DFT results

Task: estimate the r2SCAN+rVV10+SOC result for monoclinic Ga6 S2 Se1 Te3 (Cm, monoclinic) (remark: doubtful: it includes the strain energy of another functional's geometry).
Answer: ΔHf -0.55 eV atom⁻¹

Task: estimate the r2SCANh result for a neutral O vacancy (4-fold site) in Hf3SiO8 (P-43m) (48-atom cell).
Answer: theoretical max. energy gap near EF 3.453 eV and theoretical energy separation between the highest filled and lowest empty states 3.453 eV

Task: estimate the PBEsol result for monoclinic Ba2 Cu1 Li1 Se6 Y2 (Pm, monoclinic).
Answer: average nearest-neighbor distance around Cu (CN = 6) 2.596 Å and average nearest-neighbor distance around Li (CN = 6) 2.602 Å

Q: What does HSE06 give for the (001) surface of NaCl-type CeO (12.3 Å thin film)?
A: The theoretical bandgap is 0.00 eV.